silicon carbide [F-43m] (pulled along [100] under a steady isostatic pressure of 8 GPa, otherwise free to deform, stress and strain zeroed after pressurization) was studied in r2SCAN, where its transverse strain (along [010], at 30% tensile strain) equals -2.7 %, its transverse strain (along [010], at 32.5% tensile strain) equals -2.4 %, its transverse strain (along [010], at 35% tensile strain) equals -2.7 %, its transverse strain (along [010], at 37.5% tensile strain) equals -2.9 % and its transverse strain (along [010], at 40% tensile strain) equals -3.6 %.